Computed values

When lanthanum- and potassium-codoped perovskite BaZrO3, 1 La and 1 K for Ba per 8 formula units (lowest arrangement found, stress-free, space group P-4m2, pseudocubic axes a ≤ b ≤ c) is calculated with PBEsol on r2SCAN+rVV10 geometries (remark: not checked against measurements), the mean Born effective charge of Ba along a is 2.67 e, the mean Born effective charge of Ba along b is 2.67 e, the mean Born effective charge of Ba along c is 2.82 e, the mean Born effective charge of K along a is 1.22 e, the mean Born effective charge of K along b is 1.22 e and the mean Born effective charge of K along c is 1.28 e. When perovskite BaTiO3 with 1 Ba replaced by Sr and 1 Ti by Zr in a supercell of 8 formula units (one quasi-random cell, stress-free, space group R3m, pseudocubic axes a ≤ b ≤ c) is calculated with PBEsol on r2SCAN+rVV10 geometries (remark: not checked against measurements), the mean Born effective charge of Ba along a is 2.79 e, the mean Born effective charge of Ba along b is 2.79 e, the mean Born effective charge of Ba along c is 2.79 e, the mean Born effective charge of Sr along a is 2.59 e, the mean Born effective charge of Sr along b is 2.59 e and the mean Born effective charge of Sr along c is 2.59 e.